InP (001) (clean, 2x4 mixed-dimer reconstruction), neutral B atom on In's site, lateral cell area of 2.77 nm² | r2SCAN+rVV10 (remark: this method missed its lab check; includes a rearrangement of the surface) | segregation energy from the sixth atomic layer to the second atomic layer (a fourfold site next to one cation) (negative if favourable): -0.28 eV